Simulation summary

ordered Ge0.5Si0.5O2 (P3_121, no. 152) by DD-r2SCANH with spin-orbit coupling → theoretical electronic band gap 8.97 eV
B3ON2F (P2_1/c, no. 14) by HSE06 hybrid DFT → theoretical electronic band gap 6.37 eV
TiGe (Cmcm, no. 63) by r2SCAN meta-GGA → theoretical electronic band gap 0.00 eV
EuMg2Au4 (I4/mmm) by r2SCAN meta-GGA → theoretical electronic band gap 0.00 eV
ScTiPd2Sn2 (P-4m2) by DFT-LDA → theoretical electronic band gap 0.00 eV
W24AsN47 (P1, no. 1) by r2SCANh → theoretical electronic band gap 0.90 eV
Ti7Sr2Ba4Rb2O20Cl2 (Fmm2, no. 42) by HSE06 hybrid DFT → theoretical electronic band gap 3.63 eV
Ir4GaB3 (Pmmm), no spin by r2SCAN meta-GGA → theoretical electronic band gap 0.00 eV
In3LuO6 (I2_12_12_1, no. 24), start: r²SCAN by GW (G0W0 from r2SCAN) → theoretical electronic band gap 3.46 eV
RbC6 (P6/mmm, no. 191) by r2SCAN meta-GGA → theoretical electronic band gap 0.00 eV
olivine-type Ca2SiSe4 by HSE06 hybrid DFT → theoretical electronic band gap 3.46 eV
GaLa3O (Pm-3m, no. 221) by r2SCAN meta-GGA → theoretical electronic band gap 0.00 eV
Al3Sr4Ba2Sb3O18 (P-3m1, no. 164) by r2SCAN meta-GGA → theoretical electronic band gap 2.83 eV
ZnAg4Ca3As4S12 (R3, no. 146) by r2SCAN meta-GGA → theoretical electronic band gap 2.35 eV
CsInF3 (Fm-3m) by HSE06 hybrid DFT → theoretical electronic band gap 3.86 eV
Cd2Hg2TeS3 (Cmm2, no. 35) by HSE06 hybrid DFT → theoretical electronic band gap 0.84 eV